Simulation summary

[r2SCAN shifted to the HSE06 gap] Ta2CoIrSn2 in Pm, monoclinic: calculated absorption onset energy minus bandgap = 0.45 eV, photon energy hν at the 10 per micron onset of direct absorption = 2.25 eV, absorption coefficient at 589 nm from direct transitions = 4.3 per μm, ideal solar cell efficiency for a 0.5 μm thick absorber with direct absorption only = 19.7 %
[r2SCAN+rVV10 shifted to the HSE06 gap] Tl2USnTe4 in P2/m, monoclinic: calculated absorption onset energy minus bandgap = 0.55 eV, photon energy hν at the 10 per micron onset of direct absorption = 2.02 eV, absorption coefficient at 589 nm from direct transitions = 17 per μm, ideal solar cell efficiency for a 0.5 μm thick absorber with direct absorption only = 16.5 %
[r2SCAN+rVV10 shifted to the HSE06 gap] Tl2GeSe2S in C2/m, monoclinic: calculated absorption onset energy minus bandgap = 0.37 eV, photon energy hν at the 10 per micron onset of direct absorption = 2.41 eV, absorption coefficient at 589 nm from direct transitions = 0.00 per μm, ideal solar cell efficiency for a 0.5 μm thick absorber with direct absorption only = 15.5 %
[r2SCAN+U+rVV10 shifted to the HSE06 gap] CsSrMnCl6 in C2: calculated absorption onset energy minus bandgap = 0.05 eV, photon energy hν at the 10 per micron onset of direct absorption = 2.74 eV, absorption coefficient at 589 nm from direct transitions = 1.4 per μm, ideal solar cell efficiency for a 0.5 μm thick absorber with direct absorption only = 10.4 %
[r2SCAN+U shifted to the HSE06 gap] Tl2MgCrF6 in I4/mmm, tetragonal: calculated absorption onset energy minus bandgap = 1.50 eV, photon energy hν at the 10 per micron onset of direct absorption = 6.32 eV, absorption coefficient at 589 nm from direct transitions = 0.00 per μm, ideal solar cell efficiency for a 0.5 μm thick absorber with direct absorption only = 1.0 %
[r2SCAN+rVV10 shifted to the HSE06 gap] Cs2TlSb in Imm2, orthorhombic: calculated absorption onset energy minus bandgap = 0.46 eV, photon energy hν at the 10 per micron onset of direct absorption = 1.39 eV, absorption coefficient at 589 nm from direct transitions = 25 per μm, ideal solar cell efficiency for a 0.5 μm thick absorber with direct absorption only = 8.4 %
[r2SCAN shifted to the HSE06 gap] La2N2S in C2/c, monoclinic: calculated absorption onset energy minus bandgap = 0.19 eV, photon energy hν at the 10 per micron onset of direct absorption = 2.88 eV, absorption coefficient at 589 nm from direct transitions = 1.2 per μm, ideal solar cell efficiency for a 0.5 μm thick absorber with direct absorption only = 23.7 %
[r2SCAN shifted to the HSE06 gap] Nb3O5 in Cc, monoclinic: calculated absorption onset energy minus bandgap = 0.06 eV, photon energy hν at the 10 per micron onset of direct absorption = 0.88 eV, absorption coefficient at 589 nm from direct transitions = 37 per μm, ideal solar cell efficiency for a 0.5 μm thick absorber with direct absorption only = 23.1 %
[r2SCAN shifted to the HSE06 gap + SOC] Ac2SnAt2 in R-3m, rhombohedral: calculated absorption onset energy minus bandgap = 0.22 eV, photon energy hν at the 10 per micron onset of direct absorption = 0.83 eV, absorption coefficient at 589 nm from direct transitions = 21 per μm, ideal solar cell efficiency for a 0.5 μm thick absorber with direct absorption only = 13.2 %
[r2SCAN+rVV10 shifted to the HSE06 gap] LiCrGeTe3 in P21/m, monoclinic: calculated absorption onset energy minus bandgap = 0.41 eV, photon energy hν at the 10 per micron onset of direct absorption = 1.44 eV, absorption coefficient at 589 nm from direct transitions = 38 per μm, ideal solar cell efficiency for a 0.5 μm thick absorber with direct absorption only = 18.4 %
[r2SCAN+rVV10 shifted to the HSE06 gap] CsCeTe2 in P63/mmc, hexagonal: calculated absorption onset energy minus bandgap = 1.10 eV, photon energy hν at the 10 per micron onset of direct absorption = 3.57 eV, absorption coefficient at 589 nm from direct transitions = 0.00 per μm, ideal solar cell efficiency for a 0.5 μm thick absorber with direct absorption only = 7.0 %
[r2SCAN+rVV10 shifted to the HSE06 gap] Rb4Ag2SbAs in Amm2: calculated absorption onset energy minus bandgap = 0.48 eV, photon energy hν at the 10 per micron onset of direct absorption = 2.48 eV, absorption coefficient at 589 nm from direct transitions = 0.48 per μm, ideal solar cell efficiency for a 0.5 μm thick absorber with direct absorption only = 16.9 %
[r2SCAN shifted to the HSE06 gap + SOC] Pa2O4Se in R-3m: calculated absorption onset energy minus bandgap = 0.14 eV, photon energy hν at the 10 per micron onset of direct absorption = 1.95 eV, absorption coefficient at 589 nm from direct transitions = 14 per μm, ideal solar cell efficiency for a 0.5 μm thick absorber with direct absorption only = 27.8 %
[r2SCAN+rVV10 shifted to the HSE06 gap] BaHgGeSe4 in Ama2, orthorhombic: calculated absorption onset energy minus bandgap = 0.52 eV, photon energy hν at the 10 per micron onset of direct absorption = 3.04 eV, absorption coefficient at 589 nm from direct transitions = 0.00 per μm, ideal solar cell efficiency for a 0.5 μm thick absorber with direct absorption only = 9.7 %
[r2SCAN+rVV10 shifted to the HSE06 gap] Li2UI6 in P-31c, trigonal: calculated absorption onset energy minus bandgap = 0.02 eV, photon energy hν at the 10 per micron onset of direct absorption = 3.47 eV, absorption coefficient at 589 nm from direct transitions = 0.00 per μm, ideal solar cell efficiency for a 0.5 μm thick absorber with direct absorption only = 4.2 %
[r2SCAN+rVV10 shifted to the HSE06 gap] LiNd5Se8 in I-4, tetragonal (remark: 4f levels left out): calculated absorption onset energy minus bandgap = 0.24 eV, photon energy hν at the 10 per micron onset of direct absorption = 2.94 eV, absorption coefficient at 589 nm from direct transitions = 0.00 per μm, ideal solar cell efficiency for a 0.5 μm thick absorber with direct absorption only = 13.2 %
[r2SCAN+U+rVV10 shifted to the HSE06 gap] CsSnVBr6 in P312, trigonal: calculated absorption onset energy minus bandgap = 0.16 eV, photon energy hν at the 10 per micron onset of direct absorption = 1.23 eV, absorption coefficient at 589 nm from direct transitions = 0.00 per μm, ideal solar cell efficiency for a 0.5 μm thick absorber with direct absorption only = 14.1 %
[r2SCAN+rVV10 shifted to the HSE06 gap] HgAsP in R3m, rhombohedral: calculated absorption onset energy minus bandgap = 0.70 eV, photon energy hν at the 10 per micron onset of direct absorption = 1.75 eV, absorption coefficient at 589 nm from direct transitions = 38 per μm, ideal solar cell efficiency for a 0.5 μm thick absorber with direct absorption only = 13.7 %
[r2SCAN+rVV10 shifted to the HSE06 gap] ordered Hg0.5Cd0.5Te in Pmn21, orthorhombic: calculated absorption onset energy minus bandgap = 0.07 eV, photon energy hν at the 10 per micron onset of direct absorption = 2.18 eV, absorption coefficient at 589 nm from direct transitions = 9.4 per μm, ideal solar cell efficiency for a 0.5 μm thick absorber with direct absorption only = 22.4 %
[r2SCAN+U shifted to the HSE06 gap] Ca2Cr2O7 in C2/m, monoclinic: calculated absorption onset energy minus bandgap = 0.10 eV, photon energy hν at the 10 per micron onset of direct absorption = 2.37 eV, absorption coefficient at 589 nm from direct transitions = 0.00 per μm, ideal solar cell efficiency for a 0.5 μm thick absorber with direct absorption only = 15.3 %
[r2SCAN shifted to the HSE06 gap] NaBa4Ru3O12 in P63mc, hexagonal: calculated absorption onset energy minus bandgap = 0.02 eV, photon energy hν at the 10 per micron onset of direct absorption = 2.49 eV, absorption coefficient at 589 nm from direct transitions = 0.00 per μm, ideal solar cell efficiency for a 0.5 μm thick absorber with direct absorption only = 15.8 %
[r2SCAN+rVV10 shifted to the HSE06 gap] Tl3Ce2YS6 in C2/m, monoclinic: calculated absorption onset energy minus bandgap = 0.36 eV, photon energy hν at the 10 per micron onset of direct absorption = 5.00 eV, absorption coefficient at 589 nm from direct transitions = 0.00 per μm, ideal solar cell efficiency for a 0.5 μm thick absorber with direct absorption only = 5.7 %
[r2SCAN+U shifted to the HSE06 gap] AgMnAs2O7 in C2: calculated absorption onset energy minus bandgap = 0.38 eV, photon energy hν at the 10 per micron onset of direct absorption = 1.90 eV, absorption coefficient at 589 nm from direct transitions = 35 per μm, ideal solar cell efficiency for a 0.5 μm thick absorber with direct absorption only = 17.5 %
[r2SCAN shifted to the HSE06 gap] Li2AgAsS4 in I-42m: calculated absorption onset energy minus bandgap = 0.41 eV, photon energy hν at the 10 per micron onset of direct absorption = 3.06 eV, absorption coefficient at 589 nm from direct transitions = 0.00 per μm, ideal solar cell efficiency for a 0.5 μm thick absorber with direct absorption only = 4.2 %
[r2SCAN+rVV10 shifted to the HSE06 gap] GdBiTe3 in R3m, rhombohedral: calculated absorption onset energy minus bandgap = 0.00 eV, photon energy hν at the 10 per micron onset of direct absorption = 1.70 eV, absorption coefficient at 589 nm from direct transitions = 26 per μm, ideal solar cell efficiency for a 0.5 μm thick absorber with direct absorption only = 32.6 %
[r2SCAN shifted to the HSE06 gap] Ce2SbON in I-4m2, tetragonal: calculated absorption onset energy minus bandgap = 0.04 eV, photon energy hν at the 10 per micron onset of direct absorption = 0.50 eV, absorption coefficient at 589 nm from direct transitions = 61 per μm, ideal solar cell efficiency for a 0.5 μm thick absorber with direct absorption only = 4.9 %
[r2SCAN shifted to the HSE06 gap] Na3MnV3S8 in R-3m: calculated absorption onset energy minus bandgap = 0.08 eV, photon energy hν at the 10 per micron onset of direct absorption = 1.12 eV, absorption coefficient at 589 nm from direct transitions = 17 per μm, ideal solar cell efficiency for a 0.5 μm thick absorber with direct absorption only = 25.8 %
[r2SCAN+rVV10 shifted to the HSE06 gap] CsRbSr2As2 in P4mm, tetragonal: calculated absorption onset energy minus bandgap = 0.70 eV, photon energy hν at the 10 per micron onset of direct absorption = 2.53 eV, absorption coefficient at 589 nm from direct transitions = 0.014 per μm, ideal solar cell efficiency for a 0.5 μm thick absorber with direct absorption only = 11.6 %
[r2SCAN shifted to the HSE06 gap] Sr3Ag2Fe2O5Se2 in I4/mmm, tetragonal: calculated absorption onset energy minus bandgap = 0.21 eV, photon energy hν at the 10 per micron onset of direct absorption = 2.85 eV, absorption coefficient at 589 nm from direct transitions = 0.00 per μm, ideal solar cell efficiency for a 0.5 μm thick absorber with direct absorption only = 14.2 %
[r2SCAN+rVV10 shifted to the HSE06 gap] BaSr2Po3 in P-3m1, trigonal: calculated absorption onset energy minus bandgap = 0.41 eV, photon energy hν at the 10 per micron onset of direct absorption = 2.67 eV, absorption coefficient at 589 nm from direct transitions = 0.00 per μm, ideal solar cell efficiency for a 0.5 μm thick absorber with direct absorption only = 10.2 %
[r2SCAN+rVV10 shifted to the HSE06 gap] TlBaPSe4 in P21/m, monoclinic: calculated absorption onset energy minus bandgap = 0.53 eV, photon energy hν at the 10 per micron onset of direct absorption = 3.09 eV, absorption coefficient at 589 nm from direct transitions = 0.00 per μm, ideal solar cell efficiency for a 0.5 μm thick absorber with direct absorption only = 10.1 %
[r2SCAN+U shifted to the HSE06 gap] Mn5OF11 in P1: calculated absorption onset energy minus bandgap = 0.15 eV, photon energy hν at the 10 per micron onset of direct absorption = 1.77 eV, absorption coefficient at 589 nm from direct transitions = 26 per μm, ideal solar cell efficiency for a 0.5 μm thick absorber with direct absorption only = 26.7 %